DFT results

When a (101)-cut slab of Ba-Pt-Al compound BaPt₄Al₄ (thickness t ≈ 8 Å (ordered-cell indices), Zn substitution at the outermost Al sites) is calculated with HISS+SOC (remark: doubtful), the density of states within about 0.2 eV of the Fermi level is 0.408 states/eV per atom. When the (110) facet of Ca-Y-Ag compound Ca₂YAg in P4mm (film 7.7 angstroms in thickness) is calculated with HSE06 (remark: doubtful), the density of states within about 0.2 eV of the Fermi level is 0.836 states/eV per atom. We ran HSE12s on the (010) facet of iron gallium germanide FeGaGe in Fddd (film 6.4 angstroms in thickness) and found that its density of states within about 0.2 eV of the Fermi level is 0.257 states/eV per atom, its spin polarisation near the Fermi level is -9.29 % and its largest spin moment on one atom is 3.044 μB. We ran r2SCAN on the (010) surface of FeB4 in Pnnm (5.3 Å film) and found that its density of states within about 0.2 eV of the Fermi level is 0.330 states/eV per atom, its spin polarisation near the Fermi level is -20.37 % and its largest spin moment on one atom is 1.259 μB.